Computed values

formula, space group, method, result
trigonal Hg3 Se2 Te1, No. 156, WC, E_f -0.2 eV/atom
monoclinic Al2 As2 In2 P1 Sb1, No. 6, AM05, volume per atom 26 A^3/atom
CaRhF6, R-3, DFT (PBEsol), DOS within ~0.2 eV of EF 0.916 states/eV per atom; spin polarisation in the vicinity of the Fermi level -98.57 %; maximum spin magnetic moment on a single atom 0.587 μ_B
α-VIr, Cmmm, r2SCAN meta-GGA, DOS within ~0.2 eV of EF 0.504 states/eV per atom; average Fermi velocity 3.122 10⁵ m/s; direction-averaged ωp 3.400 eV; (ρλ)_avg over directions 17.41 10⁻¹⁶ Ω m²